| crystal | case | method | mean density of states in a window of roughly ±0.2 eV centred on EF [states/eV per atom] |
|---|---|---|---|
| CaZn2GaAl | film with its surfaces parallel to the (100) planes, thickness ≈ 10 Å, indexed as {100} in the underlying tetragonal cell, Sn substituted for the outermost Al | HSE06 | 0.331 |